Calculated properties

Q: What does HSE06+D3 give for nitronium nitrate (N2O5) in P63/mmc (at 0.5 GPa)?
A: The calculated band-gap energy is 3.0 eV.

Q: What does r²SCAN+D3(BJ) give for AlNaSe2 in I-42d (-1.6% uniaxial deformation along [110])?
A: The calculated lowest direct bandgap is 3.397 eV.

Q: What does r²SCAN give for PtRh6 in C2/m (-0.8% uniaxial deformation along [010])?
A: The cell length a is 8.563 Å, the b is 3.788 Å, the c-axis lattice parameter is 6.060 Å, the mass density is 13.87 g cm⁻³, the mean nearest-neighbour (NN) spacing is 2.673 Å and the shortest Rh–neighbor distance in the first coordination shell is 2.668 Å.

Task: estimate the PBEsol result for Ag3IrTa4 in Pmmm.
Answer: average volume per atom 16 Å^3/atom

Q: What does MS1 give for Ag2InNiF8 in P2/m?
A: The magnetic moment per atom is 0.1 μ_B/atom.

Q: What does r²SCAN give for Ta2Fe3Al in P4/mmm?
A: The DOS near E_F (about ±0.2 eV) is 0.477 states/eV per atom, the spin polarization around the Fermi energy is 64.72 % and the maximum atom-resolved spin moment is 1.635 μ_B.

Task: estimate the HSE06 result for TcRb2CsO4 in I-42m (remark: doubtful: the cells may be in different spin or electronic states, so their differences needn't come from the stated change).
Answer: calculated band-gap energy 2.0 eV

Q: What does TM give for AuAg3S6 in P1 (remark: doubtful: it includes the strain energy of another functional's geometry)?
A: The enthalpy of formation is 0.2 eV atom⁻¹.

Task: estimate the HSE06 result for InSr in R-3m (atoms initially in the CuPt-type arrangement).
Answer: enthalpy of formation -0.2 eV atom⁻¹

Task: estimate the PET-OMAD-S (machine-learned potential) result for SrAsP2 in P-1.
Answer: average volume per atom 23 Å^3/atom

Q: What does v2-sregTM give for α-Ta2C in P-3m1 (-4.5% biaxial strain in the (10-10) plane, other dimensions held)?
A: The DOS near E_F (about ±0.2 eV) is 0.232 states/eV per atom.

Q: What does PET-MAD-S 1.6 (machine-learned potential) give for AgInPb5 in P4/mmm?
A: The average volume per atom is 30 Å^3/atom.

Q: What does LDA give for C4H8N2O2Se in P-1 (at 1.5 GPa) (remark: doubtful)?
A: The conduction-band effective mass is 3.06 m₀.

Task: estimate the PBEsol result for LaBrClI in P-1.
Answer: cell length a 7.579 Å, b 8.070 Å, c-axis lattice parameter 8.956 Å, mass density 5.141 g cm⁻³ and mean nearest-neighbour (NN) spacing 3.032 Å

Q: What does TASK give for PbGaIO6 in P312?
A: The directionally averaged hole effective mass (harmonic mean) is 0.679 m₀.

Task: estimate the HSE06 result for AlMoNb2 in Pm-3m (remark: doubtful: it includes the strain energy of another functional's geometry).
Answer: enthalpy of formation -0.2 eV atom⁻¹